Compound  Symmetry  Method  Energy of formation [eV/atom]  observed
Zr2N2Te  P-3m1  r2SCAN+rVV10  -1.7  -
SrLaInSiO6  R3  r2SCAN  -2.9  -
Nb2WO8  P21/m  r2SCAN+rVV10  -2.7  -
SbSiTe3  R-3  r2SCAN+rVV10  -0.1  -
V4Mn3Co  R-3m  r2SCAN  -0.1  -
Sr2Ca3V3O13  P63/m  r2SCAN+U  -3.0  -
In3AsSe3  Cm  HSEsol  -0.5  -
AlRhO2  R-3m  r2SCAN  -2.2  -
CsAgHfSe3  P21/m  r2SCAN+rVV10  -1.3  -
WMn2B4  Immm  PBEsol  -0.4  -
GeWSiN4  R3m  r2SCAN  -0.7  -
SrRh  Pm-3m  r2SCAN  0.0  -
HfZr3C3  Pm-3m  r2SCAN  -0.8  -
Gd3ScO6  Cmc21  r2SCAN  -3.7  -
Ba2Nd2Bi3  R-3m  r2SCAN+rVV10  -1.0  -
Ag3CuRh2O6  C2/m  r2SCAN  -0.7  -
PoO2  Fm-3m  r2SCAN+rVV10  -1.1  formation enthalpy -60 kcal/mol, or -0.867 eV/atom (298 K)
In2GaAlAs4  I-4  r2SCAN  -0.5  -
PbZnAlF7  C2/c  r2SCAN  -3.1  -
Sc4Hf3O12  R3  HSE06  -3.7  -
SnGe3Te4  R3m  r2SCAN+rVV10  -0.1  -
MgCd3Sb8Si2Br16  P3m1  r2SCAN+rVV10  -0.7  -
La3ZnInS7  P63  r2SCAN+rVV10  -1.9  -
K2Pt3Ge3  Cmcm  r2SCAN  -0.4  -